First-principles data

With rev-vdW-DF2, we obtain for CaPtP (110) (Pmc21) (t_film = 7.7 Å) an ionisation energy of 3.64 eV.
Calculations on a S dopant on a P site (site 1 of 2) in Al3P2Sb (P3m1) (1 out of 18) with DFT-r2SCAN yield a calculated largest gap near EF of 0.542 eV and a calculated E_gap (HOMO-LUMO) of 0.000 eV.
Calculations on Ta2WN3 (11-20) (P-6m2) (t_film = 8.7 Å) with r2SCAN+SOC yield a vacuum work function of 4.68 eV.
Calculations on a C dopant on a P site (site 1 of 2) in In2NP (P3m1) (1 out of 8) with MACE-MPA-0 (machine-learned potential) yield a substitution energy E_sub of 2.03 eV.